Relaxed structures from a DFT study of Mn substituting for Ru at the coincidence interface of RuAl(110) with N-terminated TiN(111)

They can include metastable forms and reference structures, such as a clean host or a free molecule. Learned potentials proposed many of the starting structures, and made any amorphous part.

A slab (Al78MnN84Ru77Ti63, net moment 4.8 μB), relaxed in r2SCAN with the first 68 atoms held:
303
Lattice="-2.9827 8.4365 0 -17.8964 -4.2182 0 0 0 32.23" pbc="T T F"
Ti -1.321 0.802 12.336
Ti -6.276 -0.769 12.412
Ti -9.238 -0.168 12.442
Ti -15.205 1.019 12.412
Ti -4.257 1.421 12.355
Ti -18.213 1.636 12.414
Ti -8.235 4.855 12.425
Ti -11.225 5.445 12.398
Ti -3.301 6.458 12.401
Ti -11.24 -2.417 12.469
Ti -17.233 -1.185 12.519
Ti -12.188 0.432 12.473
Ti -7.21 2.055 12.483
Ti -10.185 2.658 12.524
Ti -13.209 3.204 12.53
Ti -16.2 3.789 12.487
Ti -5.223 4.242 12.515
Ti -19.212 4.401 12.464
Ti -6.272 7.06 12.455
Ti -14.247 -1.791 12.582
Ti -2.273 3.633 12.556
N -3.921 3.05 13.396
N -17.866 3.3 13.392
N -6.909 3.782 13.394
N -1.998 5.39 13.387
N -2.969 8.17 13.4
N -2.942 0.342 13.499
N -0.981 2.365 13.473
N -14.887 2.618 13.476
N -9.933 4.431 13.505
N -4.916 5.973 13.455
N -12.853 -2.908 13.636
N -15.898 -2.361 13.563
N -10.828 -0.698 13.597
N -16.986 0.495 13.564
N -5.899 0.877 13.577
N -8.864 1.602 13.601
N -11.845 2.06 13.577
N -12.892 4.904 13.593
N -7.933 -1.406 13.687
N -13.88 -0.031 13.684
N -7.905 6.545 13.69
Ru -12.301 -0.96 15.003
Ru -15.267 -0.964 15.062
Ru -9.402 -0.799 15.101
Ru -6.415 -0.804 15.058
Al -1.974 1.276 15.077
Ru -9.4 3.31 15.141
Ru -12.399 3.364 15.148
Al -10.833 5.459 15.139
Al -16.813 -3.007 15.232
Ru -18.279 -0.886 15.155
Al -13.861 1.266 15.199
Al -10.934 1.277 15.225
Ru -6.46 3.392 15.242
Ru -6.472 7.604 15.171
Al -13.825 -3.034 15.338
Al -16.813 1.253 15.299
Al -7.927 1.266 15.298
Al -4.974 1.277 15.258
Ru -18.278 3.332 15.291
Ru -3.528 3.348 15.3
Ru -15.349 3.351 15.258
Al -13.794 5.417 15.286
Al -1.943 5.439 15.27
Al -7.901 5.463 15.307
Al -4.966 5.511 15.307
Ru -3.383 7.598 15.253
Mn -10.255 2.638 5.34
N -15.859 -2.293 6.536
N -7.935 -1.298 6.521
N -13.864 -0.082 6.546
N -2.97 0.312 6.499
N -16.852 0.513 6.532
N -5.97 0.916 6.507
N -8.992 1.559 6.489
N -11.819 2.129 6.503
N -0.957 2.527 6.51
N -14.853 2.714 6.548
N -3.955 3.127 6.507
N -17.846 3.325 6.53
N -6.955 3.719 6.544
N -9.934 4.252 6.491
N -1.952 5.335 6.511
N -4.949 5.936 6.504
N -7.953 6.524 6.507
N -2.945 8.153 6.504
N -12.884 -2.906 6.551
N -10.902 -0.687 6.58
N -12.884 4.915 6.574
Ti -4.607 7.643 7.242
Ti -14.548 -3.416 7.309
Ti -17.523 -2.802 7.268
Ti -9.579 -1.812 7.33
Ti -12.571 -1.219 7.335
Ti -15.534 -0.597 7.302
Ti -4.624 -0.198 7.256
Ti -18.522 0.007 7.274
Ti -7.601 0.403 7.279
Ti -13.542 1.604 7.304
Ti -2.616 2.015 7.253
Ti -16.53 2.209 7.293
Ti -5.589 2.614 7.286
Ti -19.516 2.817 7.259
Ti -14.567 4.415 7.335
Ti -3.611 4.829 7.27
Ti -6.591 5.438 7.281
Ti -9.588 6.021 7.276
Ti -8.518 3.229 7.43
Ti -11.629 3.852 7.448
Ti -10.587 0.924 7.481
N -14.197 -1.789 8.84
N -17.185 -1.182 8.818
N -6.29 -0.776 8.778
N -9.257 -0.165 8.817
N -12.221 0.428 8.838
N -1.301 0.829 8.782
N -15.186 1.018 8.831
N -4.299 1.431 8.78
N -18.175 1.625 8.813
N -7.286 2.035 8.804
N -13.195 3.226 8.834
N -2.279 3.645 8.788
N -16.182 3.839 8.828
N -5.28 4.245 8.788
N -19.178 4.444 8.804
N -8.278 4.841 8.799
N -11.237 5.442 8.813
N -3.278 6.448 8.787
N -6.284 7.049 8.779
N -11.235 -2.393 8.851
N -10.243 2.63 8.887
Ti -2.969 0.281 9.878
Ti -16.829 0.49 9.939
Ti -5.964 0.893 9.933
Ti -0.97 2.508 9.915
Ti -3.953 3.104 9.935
Ti -17.831 3.292 9.94
Ti -1.946 5.311 9.926
Ti -4.965 5.923 9.929
Ti -7.967 6.532 9.941
Ti -2.92 8.118 9.875
Ti -12.879 -2.909 10.001
Ti -15.857 -2.312 9.979
Ti -7.95 -1.315 9.969
Ti -10.879 -0.734 10.022
Ti -13.835 -0.127 9.987
Ti -8.914 1.511 10.026
Ti -11.89 2.103 10.028
Ti -14.861 2.701 9.973
Ti -6.907 3.72 9.979
Ti -9.909 4.322 9.982
Ti -12.91 4.939 10.001
N -17.521 -2.856 11.127
N -2.617 1.968 11.115
N -19.527 2.787 11.116
N -3.614 4.774 11.13
N -6.595 5.407 11.148
N -4.629 7.59 11.105
N -9.573 -1.842 11.218
N -15.539 -0.676 11.227
N -4.618 -0.252 11.153
N -18.523 -0.066 11.166
N -7.583 0.37 11.211
N -10.566 0.975 11.238
N -13.549 1.543 11.214
N -16.535 2.157 11.169
N -5.603 2.581 11.155
N -8.588 3.196 11.197
N -11.57 3.768 11.214
N -14.533 4.353 11.221
N -17.509 4.992 11.192
N -9.57 6.005 11.169
N -12.562 -1.256 11.253
Ru -15.32 1.202 17.249
Ru -12.369 1.204 17.227
Ru -0.472 1.229 17.233
Ru -3.415 1.26 17.249
Ru -9.416 5.47 17.23
Ru -15.367 -2.991 17.286
Al -16.83 -0.887 17.309
Al -13.863 -0.89 17.307
Al -10.889 -0.874 17.326
Al -7.869 -0.867 17.349
Al -4.925 -0.862 17.346
Ru -18.329 1.231 17.276
Ru -9.405 1.205 17.278
Ru -6.418 1.234 17.291
Al -13.821 3.343 17.313
Al -10.873 3.338 17.273
Al -7.936 3.342 17.344
Al -1.895 3.351 17.338
Ru -3.438 5.446 17.286
Ru -15.323 5.472 17.298
Ru -12.34 5.486 17.253
Ru -6.436 5.462 17.318
Al -4.968 7.563 17.328
Al -19.859 3.337 17.375
Al -16.819 3.341 17.383
Al -4.946 3.353 17.42
Al -16.867 -2.987 19.39
Al -13.859 -2.987 19.409
Ru -18.329 -0.874 19.414
Ru -15.354 -0.878 19.401
Ru -12.372 -0.873 19.411
Ru -9.392 -0.873 19.424
Ru -6.404 -0.865 19.433
Al -16.832 1.238 19.39
Al -13.853 1.235 19.392
Al -10.89 1.234 19.398
Al -7.905 1.236 19.419
Al -4.908 1.243 19.409
Al -1.937 1.24 19.391
Ru -18.34 3.349 19.432
Ru -15.334 3.346 19.414
Ru -12.357 3.343 19.384
Ru -9.404 3.344 19.407
Ru -6.432 3.342 19.448
Ru -3.416 3.341 19.447
Al -4.93 5.449 19.426
Al -13.841 5.452 19.407
Al -10.875 5.459 19.398
Al -7.918 5.458 19.415
Al -1.934 5.456 19.405
Ru -6.41 7.57 19.43
Ru -3.446 7.566 19.43
Ru -15.355 -2.983 21.521
Al -16.841 -0.875 21.519
Al -13.865 -0.875 21.515
Al -10.883 -0.871 21.522
Al -7.903 -0.868 21.529
Al -4.911 -0.871 21.546
Ru -18.327 1.237 21.517
Ru -15.351 1.235 21.518
Ru -12.375 1.234 21.521
Ru -9.395 1.237 21.525
Ru -6.407 1.235 21.534
Ru -3.423 1.245 21.529
Ru -0.445 1.238 21.521
Al -19.831 3.345 21.521
Al -16.835 3.346 21.513
Al -13.852 3.344 21.508
Al -10.89 3.345 21.514
Al -7.908 3.349 21.542
Al -1.922 3.348 21.529
Al -4.927 3.351 21.541
Ru -15.348 5.456 21.524
Ru -12.373 5.456 21.524
Ru -9.397 5.457 21.527
Ru -3.424 5.456 21.524
Al -4.928 7.562 21.545
Ru -6.415 5.457 21.567
Al -16.844 -2.983 23.621
Al -13.858 -2.979 23.625
Ru -18.326 -0.871 23.619
Ru -15.352 -0.876 23.611
Ru -12.375 -0.87 23.614
Ru -9.4 -0.869 23.622
Ru -6.414 -0.873 23.621
Al -19.815 1.237 23.612
Al -16.84 1.238 23.63
Al -13.867 1.236 23.627
Al -10.887 1.24 23.626
Al -7.915 1.236 23.635
Al -4.917 1.24 23.643
Al -1.918 1.242 23.636
Ru -18.326 3.349 23.611
Ru -15.35 3.347 23.609
Ru -12.381 3.345 23.612
Ru -9.404 3.353 23.615
Ru -3.418 3.352 23.617
Al -13.863 5.456 23.635
Al -10.894 5.458 23.622
Al -7.924 5.459 23.635
Al -4.897 5.455 23.632
Ru -3.415 7.56 23.615
Ru -6.413 3.359 23.688
Ru -6.406 7.558 23.689
Ru -18.305 -2.966 25.732
Ru -15.348 -2.972 25.717
Al -16.833 -0.855 25.703
Al -13.865 -0.869 25.703
Al -10.895 -0.882 25.706
Al -7.912 -0.837 25.706
Al -4.994 -0.819 25.699
Ru -18.34 1.238 25.721
Ru -15.355 1.247 25.725
Ru -12.381 1.232 25.722
Ru -9.422 1.226 25.734
Ru -3.405 1.197 25.729
Ru -6.427 1.283 25.729
Al -16.845 3.349 25.697
Al -10.905 3.33 25.698
Al -7.982 3.316 25.694
Al -4.839 3.299 25.694
Al -1.919 3.318 25.702
Al -19.806 3.366 25.695
Al -13.863 3.351 25.7
Ru -15.356 5.454 25.726
Ru -12.368 5.463 25.73
Ru -9.438 5.461 25.706
Ru -3.376 5.454 25.699
Al -4.833 7.599 25.695
